formula; space group; case; theory; remark; result
NiAg3; Pm-3m; (1 1 1) facet, 4.6 Å film; PBE; -; WF 4.69 eV
ThCr2Si2-type BaRh2As2; -; (1 0 1) facet, 3.8 Å film; r²SCAN; -; WF 4.31 eV
HfZrN2; C2/m; C substituting for N (next to 3 Hf and 3 Zr), 6.25% C; r²SCAN; -; "a-axis length 10.69 Å; unit-cell parameter b 3.223 Å; length of lattice vector c 5.609 Å; mean distance between the dopant and its 6 nearest neighbours 2.258 Å; ΔV_atom/V_atom 0.533 %"
α-sodium aluminum dioxide; R-3m; (11-20) facet, 8.6 Å film; r²SCAN; -; EA 1.45 eV
SiGe3N4O2; P1; -; PBE; -; "transverse sound velocity vt of the polycrystalline aggregate 4.066 km s⁻¹; Debye characteristic temperature from elastic data 558.7 K"
ZrCuSiAs; P4/nmm; germanium dopant on a silicon site (Ge_Si), under +2% of biaxial strain in the (001) plane (on the ordered crystal's own axes), 25% Ge; PBEsol; -; "a-axis length 3.712 Å; length of lattice vector c 9.366 Å; mean distance between the dopant and its 8 nearest neighbours 2.728 Å; ΔV_atom/V_atom 0.338 %"
MgPb; Pmma; (1 0 0) facet, 16.0 Å film; PBEsol; doubtful: the k-mesh, or the interpolation on it, may be too coarse; DOS near EF (about ±0.2 eV) 0.399 states/eV per atom
InGa2PAs2; Imm2; (1 0 0) facet, 4.0 Å film; HSE06@PBE; -; ionisation energy 5.62 eV